Calculated properties

Mg6Ir2Pd (P-3m1), V_Mg^{0} defect, 2d site at (1/3, 2/3, 0.43), Mg-rich limit by r2SCAN → defect formation energy (no ionic relaxation) 1.97 eV
HP2-SiS2, Mn_Si defect, 4e site, x = 0.2, y = 0.13, z = 0.66, in the growth limit that most favours the defect by r2SCAN with HSE06 band edges (remark: further charges may be stable) → E_form at the VBM (q = +1) 0.75 eV, E_form at the VBM (q = 0) 1.37 eV